Simulation summary

According to r²SCAN, Sc3MgH6 (space group R-3m) has a formation energy of -0.62 eV per atom.
According to r2SCAN+U, CuZnMnGaO4 (space group I-4) has a density of 5.40 g/cm³, an energy above competing phases of 123 meV/atom and a states at Fermi level of 0.00 per eV per atom.